Computed values

We ran transition-state theory on ωB97M-V//r2SCAN+rVV10 on the reaction O-H* + ZrCp(NMe2)3 → O-Zr(NMe2)3* + CpH (ZrCp(NMe2)3 = (cyclopentadienyl)tris(dimethylamido)zirconium) on amorphous SiO2 with 4.1 OH/nm² (cell footprint 1.45 nm², gas pressure set to 10 Pa) (remark: r2SCAN+rVV10 missed its lab check on sticking probabilities; a lower path may exist; one patch of a glass that a learned potential made; the saddle may be that of another motion; the slab has a lower form; with estimated vibrations) and found that its log10 of the first-order rate constant for reaction of the adsorbed species, in s⁻¹, at 250 °C is -1.3.
When the reaction AlMe2(OiPr) → AlMe(OiPr)* + Me* (AlMe2(OiPr) = isopropoxodimethylaluminium) on bare TiN(100) slab (cell footprint 1.16 nm², gas pressure set to 10 Pa) is calculated with transition-state theory on optB88-vdW//r2SCAN+rVV10 (remark: r2SCAN+rVV10 missed its lab check on sticking probabilities; with estimated vibrations), the log10 of the first-order rate constant for reaction of the adsorbed species, in s⁻¹, at 250 °C is -6.1.